{"compound": "Ir3Co5", "space_group": "I-4m2, no. 119", "method": "DFT (r2SCAN)", "volume per atom [Å3/atom]": 12.5}
{"compound": "SrPbHf2O6", "space_group": "Amm2, no. 38", "system": "Se_O center (site 4 of 4), 1 out of 18", "method": "DFT-PBEsol", "substitution energy [eV]": 4.36}
{"compound": "Ta2Pd", "space_group": "P4/nmm, no. 129", "method": "rVV10", "remark": "without LO-TO splitting", "top zone-centre optical mode [cm-1]": 185}
{"compound": "WMo8", "space_group": "I4/mmm, no. 139", "method": "optPBE-vdW", "electronic density of states near the Fermi level (within about 0.2 eV) [states/eV per atom]": 0.630}
{"compound": "CaScCu2Ge2", "space_group": "P-3m1, no. 164", "method": "DFT-PBEsol", "formation enthalpy [eV per atom]": -0.61}
{"compound": "(0001)-oriented iridium surface", "space_group": "P63/mmc, no. 194", "system": "4.4 Å slab", "measured": "Ir (fcc, Fm-3m): work function = 5.27 eV (298 K)", "method": "r²SCAN+SOC", "workfunction [eV]": 5.46}
{"compound": "Ca2Mg3Ir", "space_group": "P63/mmc, no. 194", "system": "La_Ca center, 1 out of 12", "method": "PET-MAD-S 1.6 (machine-learned potential)", "substitution energy [eV]": -0.17}
{"compound": "Cs2Pd3S4", "space_group": "Fmmm", "system": "(110) surface, 5.4 Å film", "method": "DFT (r2SCAN)", "average nearest-neighbor distance ⟨dNN⟩ [Å]": 2.539, "film thickness measured between the outermost atomic centers [Å]": 5.746, "shortest interatomic distance [Å]": 2.232}
{"compound": "Y8C4Bi", "space_group": "C2/m, no. 12", "method": "DFT (r2SCAN)", "electronic density of states near the Fermi level (within about 0.4 eV) [states/eV per atom]": 0.677}
{"compound": "K6AsBi", "space_group": "P-6m2", "system": "(11-20) surface, 11.9 Å film", "method": "DFT (r2SCAN)", "CBM depth below vacuum [eV]": 2.26}
{"compound": "BaNi3Ga2", "space_group": "P-1", "system": "(100) surface, 8.2 Å film", "method": "HSEsol", "calculated band gap [eV]": 0.00}
{"compound": "SrRuSi2", "system": "(010) slab, approximately 8 Å thick, indexed in the unit cell of the ordered structure", "method": "DFT (r2SCAN)", "electronic density of states near the Fermi level (within about 0.2 eV) [states/eV per atom]": 0.590}
{"compound": "Sr2CrTaO6", "space_group": "I4/m", "method": "HSEsol", "remark": "not the ground state", "calculated largest eigenvalue gap in the neighborhood of the Fermi level [eV]": 3.591, "calculated energy gap between occupied and unoccupied states [eV]": 3.591, "largest atomic spin magnetic moment [Bohr magnetons]": 2.555}
{"compound": "SnGe8C", "space_group": "Cm", "method": "DFT (r2SCAN)", "polycrystalline shear wave velocity [km/s]": 3.141, "Debye temperature (elastic) [K]": 372.3}
{"compound": "Mg3RuPd2Sn3", "space_group": "P-62m", "system": "Bi substituting for Sn, 1 in 9", "method": "DFT (r2SCAN)", "substitution energy [eV]": 0.52}
{"compound": "Zr2ScIr6Co3", "space_group": "C2/m, no. 12", "method": "hybrid DFT (HSE06)", "remark": "doubtful: it relaxed to a cell whose proportions differ from the given one's by over 8%", "calculated band gap [eV]": 0.00}